{"formula": "orthorhombic ZnSnP14", "sg": "Pnma, orthorhombic", "case": "+3% strain along [010], no Poisson relaxation", "xc": "HSE06", "mean distance to the nearest neighbour [Å]": 2.251, "shortest distance from Zn to its first shell of neighbours [Å]": 2.457, "longest distance from Zn to its first shell of neighbours [Å]": 2.513}
{"formula": "tetragonal SrCuSeF", "sg": "P4/nmm, tetragonal", "case": "+1.5% (001) biaxial strain, out-of-plane dimension fixed", "xc": "r²SCAN", "mean distance to the nearest neighbour [Å]": 2.515, "shortest distance from Cu to its first shell of neighbours [Å]": 2.531, "longest distance from Cu to its first shell of neighbours [Å]": 2.531}
{"formula": "Ir3AgCu2", "sg": "P3m1", "case": "+1% biaxial strain in the (10-10) plane, other dimensions held", "xc": "r²SCAN", "mean distance to the nearest neighbour [Å]": 2.626, "shortest distance from Cu to its first shell of neighbours [Å]": 2.533, "longest distance from Cu to its first shell of neighbours [Å]": 2.731}
{"formula": "AsFBr2", "sg": "Cm", "case": "on the lattice of AsFCl2", "xc": "rev-vdW-DF2", "mean distance to the nearest neighbour [Å]": 2.116, "mean distance from the Br site to its first shell of neighbours [Å]": 2.416}
{"formula": "triclinic PdO2F5", "sg": "P1, triclinic", "case": "+2.4% strain along [001], no Poisson relaxation", "xc": "r²SCAN+D3(BJ)", "mean distance to the nearest neighbour [Å]": 1.731, "shortest distance from F to its first shell of neighbours [Å]": 1.901, "longest distance from F to its first shell of neighbours [Å]": 2.126}
{"formula": "monoclinic SrMgAg2Au3", "sg": "C2, monoclinic", "case": "constrained to the CaMgAg2Au3 lattice", "xc": "r²SCAN", "mean distance to the nearest neighbour [Å]": 2.798, "mean distance from the Sr site to its 20 nearest neighbours [Å]": 3.471}
{"formula": "rhombohedral FeNiMn2O6", "sg": "R3, rhombohedral", "case": "constrained to the FeNiTi2O6 lattice", "xc": "r²SCAN", "mean distance to the nearest neighbour [Å]": 1.965, "mean distance from the Mn site to its 6 nearest neighbours [Å]": 1.950}
{"formula": "trigonal HfVMo2N4", "sg": "P3m1, trigonal", "case": "+1% (0001) biaxial strain, out-of-plane dimension fixed", "xc": "r²SCAN", "mean distance to the nearest neighbour [Å]": 2.165, "shortest distance from N to its first shell of neighbours [Å]": 2.092, "longest distance from N to its first shell of neighbours [Å]": 2.261}
{"formula": "trigonal BaMn2F6", "sg": "P-31m, trigonal", "case": "constrained to the SrMn2F6 lattice", "xc": "PBEsol", "mean distance to the nearest neighbour [Å]": 2.128, "mean distance from the Ba site to its 6 nearest neighbours [Å]": 2.523}
{"formula": "rhombohedral TaWZr2C4", "sg": "R-3m, rhombohedral", "case": "constrained to the VWZr2C4 lattice", "xc": "r²SCAN", "mean distance to the nearest neighbour [Å]": 2.215, "mean distance from the Ta site to its 6 nearest neighbours [Å]": 2.210}
{"formula": "orthorhombic NiPt2", "sg": "Cmmm, orthorhombic", "xc": "r²SCAN", "mean distance to the nearest neighbour [Å]": 2.659, "lattice constant b [Å]": 11.54, "lattice constant c [Å]": 3.772}
{"formula": "ScSbS", "sg": "P4/nmm", "case": "+4.5% uniaxial strain along [001], other dimensions held", "xc": "r²SCAN", "mean distance to the nearest neighbour [Å]": 2.675, "shortest distance from Sc to its first shell of neighbours [Å]": 2.601, "longest distance from Sc to its first shell of neighbours [Å]": 3.374}